First-principles data

[r²SCAN] Ba4Au9In13 (P-6m2): mean Bader charge on barium atoms = 1.30 e, mean Bader charge on gold atoms = -1.10 e, mean Bader charge on indium atoms = 0.36 e
[r²SCAN] Sc4RhPd2Ga (R-3m): d_NN(Sc–Rh) = 2.76 Å, d_NN(Sc–Pd) = 2.80 Å, d_NN(Sc–Ga) = 2.88 Å
[r2SCAN+rVV10] WMoTeSeS2 (P3m1): calculated electronic band gap E_g with SOC included = 0.00 eV
[r²SCAN] Sr3Ni3Ga4 (R3m): colour parameter L* = 76, CIELAB a* (+ red, − green) = 2, colour coordinate b* = 4, C*_ab = 5